First-principles data

formula & symmetry & system & functional & remark & result \\
\hline
asymmetric 41.0° grain boundary (1 -11 7)/(3 -3 1) (Σ57) in fcc Ir & - & - & RPBE & not checked against measurements & grain boundary energy 1.64 J/m² \\
reaction Rh(acac)(CO)2* → Rh(CO)2* + acac* on Rh(111) precovered with 5.7 NH per nm² & - & 1.57 nm² cell, acac: acetylacetonate & harmonic transition-state theory on r2SCAN+rVV10//rev-vdW-DF2 & the same calculation in rev-vdW-DF2 missed its lab check on clean surfaces' barriers; DFT didn't follow the whole path; the slab's lower magnetic state isn't used; may be too fast, as any rise to the separated fragments isn't counted & log10 of the forward rate constant in s⁻¹ (200 °C) -3.0; log10 of the forward rate constant in s⁻¹ (300 °C) -0.2; log10 of the forward rate constant in s⁻¹ (400 °C) 1.8; log10 of the reaction probability per collision from the gas (300 °C, if the layer doesn't block it) 0.0 \\
reaction Mo(CH2CHCH2)Cp(CO)2(g) + 18 H2O(g) → Mo(s) + 10 CO2(g) + 23 H2(g) & - & - & r2SCAN+rVV10//rev-vdW-DF2 & this method missed its lab check, putting depositions too far uphill & electronic reaction energy 9.14 eV; reaction free energy with each gas at 1 bar (200 °C) -1.86 eV; reaction free energy with each gas at 1 bar (300 °C) -3.32 eV; reaction free energy with each gas at 1 bar (400 °C) -4.84 eV \\
underdense amorphous InGaZnO4 of density 4.75 g/cm³ & - & Zn atom (bonded to 4 O; 3.40 Å from the defect) at an O vacancy (charge 0; the missing O was bonded to 3 In; nearest metals In at 1.7 Å, In at 1.9 Å, In at 2.0 Å, Zn at 3.1 Å and Zn at 3.4 Å) & LAK on r2SCAN geometries & such values missed their lab check; a learned potential made the glass & quadrupole coupling C_Q of ⁶⁷Zn -40.5 MHz \\
surface reaction CHCC_ads → CH_ads + C2_ads over Ru(0001) & - & - & optB88-vdW//rev-vdW-DF2 & not checked against measurements & reaction energy (each species adsorbed separately) -0.20 eV \\
beta-Si3N4 & - & Ta_i, charge +1, spin 1, about S6 symmetry, nucleus: Ta with 6 N at 2.40 to 2.41 Å, part of the defect and with the most spin & PBEsol on HSE06 geometries & transition-metal guests' couplings missed their lab check; the orbital term is left out, and may be large; the isotropic part lacks core polarization & axial ¹⁸¹Ta hyperfine coupling b (A∥ = a + 2b) 9.41 MHz \\
TiN(001)/P4mm-PbTiO3(001)/TiN(001) capacitor under short-circuit boundary conditions & - & 17 cation planes thick, ending in TiO2, rock-salt TiN strained to fit the film, abrupt single-domain model & RPBE on r2SCAN+rVV10 geometries & the same calculation in r2SCAN+rVV10 missed its lab check; the electrode is strained by up to 8.1%; sensitive to the k-mesh; carriers spilled into the film in r2SCAN+rVV10, so barriers and fields reflect a pinned band edge, not the interface; includes any change in the interface's bonding & change in the electron barrier on polarization switching (pointing away from the electrode minus toward it) 0.42 eV \\
o-HfO2 & Pca21, no. 29 & C_O-Ti_Hf, charge -2, at a 4-fold site of O, C1 symmetry, local vibrational mode: the only one, mainly a stretch of Ti-C & r2SCAN & its lab check passed, but had no case like this & harmonic wavenumber 896 cm-1; harmonic wavenumber (¹³C in place of ¹²C at the defect's C) 868 cm-1; harmonic wavenumber (⁴⁶Ti in place of ⁴⁸Ti at a Ti 1.86 Å from the defect's C) 897 cm-1 \\
hydrolytic cleavage of the silicon–carbon bond of the low-k organosilicate model compound SiF3-CH3 by H3O⁺ in aqueous acid & - & 4 further explicit waters, etchant at 1 mol/L, associative path & ωB97M-V/SMD//B3LYP-D4 & this method missed its lab check; probably too high, as the hydronium must stay beside the bond & Gibbs energy barrier at 25 °C (largest rise from the reactants or any minimum reached first) 170.6 kJ/mol; log10 of the Eyring rate per bond in s⁻¹ (25 °C, 1 mol/L of etchant) -17.1; log10 of the second-order Eyring rate constant per bond in L mol⁻¹ s⁻¹ (25 °C, dilute limit) -17.1 \\
vapor-phase elimination of atomic I from GeH2I to give GeH2 & - & - & B2GP-PLYP-D3(BJ)//ωB97X-D3(BJ) & not checked against measurements & bond dissociation energy at 0 K 1.89 eV \\
asymmetric 46.8° grain boundary (1 -12 8)/(14 -3 2) (Σ19) in fcc Cu & - & - & r2SCAN & - & excess volume per area 0.17 Å; shortest Cu-Cu distance 2.30 Å \\
hydrogenated amorphous SiC with 42 atomic percent hydrogen (simulated as Si40C44H60) & - & reaction Si-Si + H2 → Si-H + H-Si of one molecule with one Si-Si bond, at one 2.41 Å bond picked as typical, with the attacked Si bonded to 3 C and 1 Si, and the leaving Si to 3 C and 1 Si at angles of 100°, 104° and 118° to the bond & transition-state theory on r2SCAN+rVV10 & not checked against measurements; the glass is a bond-switching model; other bonds change too; may be several orders of magnitude too high; the highest of 4 saddles; the search may have missed a lower form; no tunnelling or back reaction & log10 of the rate per bond in s⁻¹ (in equilibrium with the gas at 1 bar, 25 °C) -62.1 \\
P42/nmc tetragonal HfO2 containing 6.25% indium and 6.25% niobium on the metal sites & - & stress-free, one quasi-random Hf28In2Nb2O64 cell & PBEsol & not checked against measurements; the tetragonal cell is distorted, and is tetragonal only on average & mean optical permittivity 5.23 \\
PtS2 monolayer on a polar α-In2Se3 monolayer & - & 2×2 on √3×√3 cells, rotated by 30°, the polar layer strained to fit, the polar layer's dipole away from PtS2, which lies on its sixfold side & optB86b-vdW & not checked against measurements & interlayer binding energy 17.30 meV/Å²; interlayer spacing between the facing atomic planes 3.220 Å; electrostatic potential step (vacuum above minus below) -1.183 V \\
magnesium-doped Hf0.5Zr0.5O2 in the polar Pca2_1 phase, Mg on 3.12% of cation sites with compensating V_O on 1.56% of O sites & - & clamped to the polar phase's (111) plane at -2% biaxial strain, in its own lowest orientation, one quasi-random Zr16Hf15MgO63 cell & LDA & not checked against measurements & shortest edge of the pseudocubic cell 4.971 Å; middle edge of the pseudocubic cell 4.994 Å; longest edge of the pseudocubic cell 5.144 Å \\
BaTaSe3 (barium tantalum selenide) & P63/mmc, no. 194 & r2SCAN structure & r2SCAN + spin-orbit coupling & without dispersion, so weakly bound layers or chains may lie too far apart & product ρλ of resistivity and mean free path (constant mean free path, along a) 86.8 ×10⁻¹⁶ Ω m²; product ρλ of resistivity and mean free path (constant mean free path, along c) 29.2 ×10⁻¹⁶ Ω m²; product ρλ of resistivity and mean free path (constant mean free path, from the conductivity's mean over directions) 52.3 ×10⁻¹⁶ Ω m² \\
the gas-phase dissociation SiMe3F⁺ → SiMe2F⁺ + CH3 & - & - & ωB97M-V//ωB97X-D3(BJ) & not checked against measurements & dissociation energy at 0 K 0.90 eV \\
β-Ga2O3 (010) surface without adsorbates & - & surface Ga atom (bonded to 3 O, and to Cl of the adsorbate; 0.1 Å below the adsorbate-free surface's top heavy atom; one of 2 alike) beside the adsorbed product of the step HfCl4 → HfCl3* + Cl*, coverage 0.73 per nm² & r2SCAN+rVV10 & the surface is metastable, as it has a lower form; the product may have lower forms & shortest bond length Ga-O 1.80 Å; longest bond length Ga-O 1.86 Å; bond length Ga-Cl (to the adsorbate) 2.38 Å \\
amorphous In-Ga-Zn oxide (In:Ga:Zn = 4:1:1) & - & O atom (neighbours Ga at 1.90 Å (which has 5 O), In at 2.01 Å (5 O), In at 2.07 Å (6 O)), defect-free, quenched sample 3 & HSE06 ΔSCF on r2SCAN geometries & not checked against measurements; a learned potential made the glass & core-level O 1s binding-energy shift (relative to its element's mean in the defect-free film) 0.21 eV \\
the reaction CHNH2* → CHNH* + H* on Si-terminated tetragonal MoSi2(112) & - & - & RPBE//rev-vdW-DF2 & not checked against measurements; the surface itself rearranges & reaction energy (each species adsorbed separately) -0.15 eV \\
the gas-phase ion-pair formation e⁻ + RhCp(PF3) → RhCp⁺ + PF3⁻ + e⁻ & - & - & r2SCAN-D4//ωB97X-D3(BJ) & not checked against measurements; a ground state's spin is unsure & thermochemical threshold energy at 0 K 8.82 eV \\
gas-phase dissociative ionization e⁻ + MoMeF → MoMe + F⁺ + 2 e⁻ & - & - & r2SCAN-D4//ωB97X-D3(BJ) & not checked against measurements & thermochemical threshold energy at 0 K 22.71 eV \\
clean InN(10-10) & - & neutral O atom on N's site, 1.61 nm² cell & r2SCAN+rVV10 & - & Bader charge of the O atom (in the top atomic layer) -1.29 e; Bader charge of the O atom (in the second atomic layer) -1.30 e; Bader charge of the O atom (in the third atomic layer) -1.31 e; Bader charge of the O atom (in the fourth atomic layer) -1.31 e; Bader charge of the O atom (in the sixth atomic layer) -1.31 e \\
Ge & - & Sb_Ge-Vac_Ge, net spin 1 μB at charge -2 and 0 μB at charge -3 & DD-r2SCAN & less sure for a partly filled level; depends on the cell's size; such barriers missed their lab check, and real ones can be far lower & classical capture barrier from the configuration-coordinate curves (electron capture at charge -2) 0.06 eV; Marcus capture barrier (electron capture at charge -2) 0.08 eV; Marcus capture barrier (hole capture at charge -3) 1.46 eV \\
amorphous SiO2 (densified) & - & reaction Si-O + HF → Si-F + H-O of one molecule with one Si-O bond, at one 1.64 Å bond picked for a low product, with the attacked Si bonded to 4 O, and the leaving O to 2 Si at an angle of 123° to the bond & r2SCAN on r2SCAN+rVV10 geometries & the same calculation in r2SCAN+rVV10 missed its lab check on reaction energies; the glass is a bond-switching model & reaction energy (from the free gas and the empty glass, negative if favourable) -1.08 eV \\
product adduct of WHCl4 and SiCl(NH2)3 resulting from the gas-phase reaction between WCl5 and SiH(NH2)3 & - & doublet; second reactant: a molecular model of a hydride on nitride; surface modeled: silicon nitride & r2SCAN-D4//ωB97X-D3(BJ) & not checked against measurements; strong spin-orbit coupling is left out & enthalpy at 298 K relative to the separated reactants -114.0 kJ/mol \\
ZrNiSi & Pnma & r2SCAN structure, axes b < a < c & HSE06 + Boltzmann transport with a constant relaxation time & the same calculation in r2SCAN missed its lab check on Hall coefficients for a constant mean free path & ordinary weak-field Hall coefficient at 295 K (negative if electron-like) (field along a) -169 ×10⁻¹⁰ m³/C; ordinary weak-field Hall coefficient at 295 K (negative if electron-like) (field along b) 42.7 ×10⁻¹⁰ m³/C; ordinary weak-field Hall coefficient at 295 K (negative if electron-like) (field along c) 90.6 ×10⁻¹⁰ m³/C; ordinary weak-field Hall coefficient at 295 K (negative if electron-like) (averaged over directions) -11.8 ×10⁻¹⁰ m³/C \\
electron ionization of gaseous MgI(NH2) with neutral loss of MgI to leave NH2⁺ and 2 free electrons & - & - & ωB97M-V//ωB97X-D3(BJ) & not checked against measurements & thermochemical threshold energy at 0 K 14.69 eV \\
third transition state in the aqueous cleavage of the Ge-O bond of Ge(OH)3-OH by HF & - & 3 further explicit waters, etchant at 1 mol/L, associative path; at this point: Ge-O breaks & ωB97M-V/SMD//B3LYP-D4 & - & Ge-O Wiberg bond order (bond to the leaving group) 0.08; intrinsic atomic orbital charge on the central Ge 1.82 e; intrinsic atomic orbital charge on the leaving O -0.80 e \\
gas-phase reaction Al(C2H5)2Br → AlH(C2H5)Br + C2H4 & - & - & RPBE//PBE0-D3(BJ) & the same calculation in ωB97M-V missed its lab check & reaction enthalpy at 298 K 101.9 kJ/mol \\
L12 TiRh3 & - & r2SCAN structure & HSE06 + Boltzmann transport with a constant mean free path & the same calculation in r2SCAN missed its lab check & apparent carrier density from the size of the mean Hall coefficient at 295 K 3.72 ×10²² cm⁻³; Hall mobility at 295 K per nm of mean free path 2.14 cm²/(V s) \\
the gas-phase dissociative ionization e⁻ + isoprene → CH3C(CH2)CHCH + H⁺ + 2 e⁻ & - & parent molecule: 2-methyl-1,3-butadiene & B2GP-PLYP-D3(BJ)//ωB97X-D3(BJ) & this method's mean absolute error is over its lab check's limit & thermochemical threshold energy at 0 K 18.25 eV \\